Calculations on LuCuO2 (space group R-3m) with r2SCAN yield a ΔH_f of -2.57 eV atom⁻¹.

With r2SCAN, we obtain for La₂Lu₃Pd₂Ag₂ (space group Cmmm) a ΔH_f of -0.46 eV atom⁻¹.

Calculations on ThSbTe₂ (space group Amm2) with rev-vdW-DF2 yield a ΔH_f of -0.84 eV atom⁻¹.

With r2SCAN, we obtain for Be₂AuInTe₄ (space group I4̄) a ΔH_f of -0.36 eV atom⁻¹.

Calculations on Ti₃SiN₂ (space group P3̄m1) with r2SCAN yield a ΔH_f of -1.43 eV atom⁻¹.

With r2SCAN, we obtain for LaRu₃B₂ (space group P6/mmm) a ΔH_f of -0.44 eV atom⁻¹.

When Cs2ThCl6 (P-3m1) is measured, the formation enthalpy is -508.7 kcal/mol (298 K, solution calorimetry). With r²SCAN+rVV10, we obtain for Cs₂ThCl₆ (space group P3̄m1) a ΔH_f of -2.56 eV atom⁻¹.

Calculations on Ca₂BeN₂ (space group I4/mmm) with r2SCAN yield a ΔH_f of -1.15 eV atom⁻¹.

Calculations on NaNbMoO₆ (space group R3) with r²SCANh yield a ΔH_f of -2.41 eV atom⁻¹.

Calculations on Li₂Sr₃Ge₃ (space group Cmcm) with r²SCAN+rVV10 yield a ΔH_f of -0.57 eV atom⁻¹.

Calculations on Cs2NaInF6 (space group Fm-3m) with r²SCAN+rVV10 yield a ΔH_f of -3.07 eV atom⁻¹.

With r2SCAN, we obtain for Ba₄Ti₃Si₃O₁₆ (space group Pc) a ΔH_f of -3.30 eV atom⁻¹.